Task: estimate the r2SCAN result for GST124 (GeSb2Te4) in I-4m2.
Answer: formation enthalpy 0.0 eV/atom
When GeSb2Te4 (layered tetradymite-like, R-3m) is measured, the formation enthalpy is -79.14 kJ/mol (298 K, silver-saturated, extrapolated from 455-505 K, EMF of galvanic cells).

Q: What does LDA give for SrMgPt2Si2 in P-3m1?
A: The near-Fermi-level density of states (DOS, window half-width ≈ 0.2 eV) is 0.376 states/eV per atom.

Q: What does r2SCAN give for Sr3Cu2Zn2As4 in P-3m1 (-1.2% biaxial strain in the (0001) plane)?
A: The unit cell dimension a is 4.189 Å, the unit-cell parameter c is 15.94 Å, the mass density is 5.624 g/cm^3, the average nearest-neighbor distance ⟨dNN⟩ is 2.661 Å, the shortest center-to-vertex distance in the Zn coordination polyhedron is 2.524 Å and the maximum first-shell bond length around zinc is 2.599 Å.

Task: estimate the rSCAN result for YWO4 in Cmmm (biaxial ε∥ = +3%, (010) plane).
Answer: near-Fermi-level density of states (DOS, window half-width ≈ 0.2 eV) 0.425 states/eV per atom

Q: What does LDA+SOC give for Ag2B in P63/mmc?
A: The near-Fermi-level density of states (DOS, window half-width ≈ 0.2 eV) is 0.360 states/eV per atom.

Q: What does r2SCAN+D3(BJ) give for In5SbSe9 in P31m?
A: The hole conductivity effective mass (directional harmonic mean) is 0.862 mₑ.

Task: estimate the r2SCAN result for Cs2LiVI6 in P-3m1 (+1% uniaxial strain along [0001]).
Answer: near-Fermi-level density of states (DOS, window half-width ≈ 0.2 eV) 0.544 states/eV per atom, spin polarisation near the Fermi level 99.95 %, maximum site-projected spin moment 2.053 μ_B, energy relative to the unstrained structure 0.284 meV atom⁻¹ and σ_uniaxial (tensile > 0) 0.220 GPa

Task: estimate the r2SCAN result for Cr4AgCdSe8 in F-43m.
Answer: atomic volume 22 Å^3/atom

Q: What does PBEsol give for Li3NbS2Se2 in Cc (Cc order with 67% unlike pairs) (remark: doubtful: a label or description may not fit the structure that was computed)?
A: The energy relative to the ordered Cmm2 structure is 0.730 meV atom⁻¹.

Q: What does r2SCAN give for CsGeSbI6 in P312?
A: The electron effective mass is 0.65 mₑ.

Task: estimate the PET-OMat-S (machine-learned potential) result for Zr3In2Ga in P4/mmm (under uniaxial strain of -0.75% in the [100] direction).
Answer: energy relative to the unstrained structure 0.433 meV atom⁻¹ and σ_uniaxial (tensile > 0) -0.885 GPa

Q: What does WC give for NaRhF6 in R-3 (biaxial ε∥ = +1%, (0001) plane)?
A: The calculated band gap is 0.0 eV.